Calculated properties

| formula | symmetry | case | functional | remark | calculated band gap [eV] | measured |
|---|---|---|---|---|---|---|
| TaMo₇ | No. 229 | - | DFT (LDA) | - | 0.00 | - |
| WVMoCr | No. 99 | - | DFT-HSE06 | - | 0.00 | - |
| TaNiGa | No. 216 | (001)-plane biaxial strain: -2% | optB88-vdW | doubtful: the gap is so narrow that the bands may be crossed or inverted | 0.03 | - |
| TiPtAg | No. 107 | lattice fixed to that of TiNiAg | HSE12s | - | 0.00 | - |
| Sc3GeS2 | P-3m1 | - | r²SCAN+D3(BJ)-ATM+SOC | - | 0.00 | - |
| InGaPSb | No. 25 | - | HSE12 | - | 0.57 | - |
| KNaYScSe₄ | No. 10 | - | HISS | - | 2.88 | - |
| InGa₃P₃As | No. 38 | ε_[001] = -1%, uniaxial | DFT-PBEsol | - | 0.89 | - |
| NbRu₂Mo₅ | No. 139 | - | HISS | - | 0.00 | - |
| tetragonal zircon BiVO4 | I41/amd | - | DD-RSH-CAM | - | 4.57 | - |
| CuSiAsS | No. 160 | - | DFT-PBEsol | doubtful: the gap is so narrow that the bands may be crossed or inverted | 0.11 | - |
| Sc₂TiO | No. 65 | - | r²SCAN+rVV10 | - | 0.00 | - |
| Cd₃SbClI₂ | No. 6 | - | DFT-HSE06 | - | 1.35 | - |
| Cu3Au-type Mn₃Ge | - | (001)-plane biaxial strain: -1% | HSEsol | - | 0.00 | unstrained Mn3Ge (phase not stated): band gap = 0 eV (a metal, no gap) |
| Ti₃NiN | No. 63 | lattice fixed to that of Zr₃NiN | DFT-HSE06 | - | 0.00 | - |
| W₂Nb₂Te₅Se₃ | No. 6 | - | rVV10 | - | 0.00 | - |
| BeZnTe₂ | No. 115 | ε_[110] = -0.8%, uniaxial | DFT-HSE06 | - | 2.50 | - |
| TaVMoIr | No. 216 | - | DFT-HSE06 | - | 0.00 | - |
| NbZrCGe | No. 187 | - | DFT-PBEsol | - | 0.00 | - |
| Ba₂Cd₂Au₄ZnCu | No. 21 | - | DFT-PBEsol | - | 0.00 | - |
| Ag₂CuAsO₄ | No. 1 | - | DFT-HSE06 | - | 1.00 | - |
| Rb₂Sr₂AsSb | No. 99 | lattice fixed to that of Rb₂Ca₂AsSb | DFT-HSE06 | - | 1.90 | - |
| Ca4ZnAg | I422 | - | DFT-r2SCAN | - | 0.00 | - |
| MgYCu₂Ga₂ | No. 164 | lattice fixed to that of MgYIr₂Ga₂ | DFT-r2SCAN | - | 0.00 | - |
| WRu4Al3 | I4/mmm | -1.5% uniaxial strain along [100] | DFT-HSE06 | - | 0.00 | - |
| ordered Hf₀.₇₅Ti₀.₂₅O₂ | No. 12 | - | DFT-HSE06 | - | 4.19 | - |
| CaCuGeSi₂ | No. 107 | - | HSE03 | - | 0.00 | - |
| cubic spinel Zn₂GeO₄ | - | - | DFT-PBEsol | - | 1.43 | Zn2GeO4 (R-3): band gap = 4.9 eV (300 K) |
| AlB₂P₃ | No. 156 | ε_[0001] = -0.75%, uniaxial | HSEsol | - | 0.83 | - |
| MgNb2S6 | C2/m | - | DFT-PBEsol | - | 1.21 | - |
| CaYZn₂Ge₂ | No. 164 | lattice fixed to that of CaYCu₂Ge₂ | DFT-HSE06 | - | 0.00 | - |
| In₂TeS₄ | No. 12 | (001)-plane biaxial strain: -0.75% | GLLB-SC | - | 1.87 | - |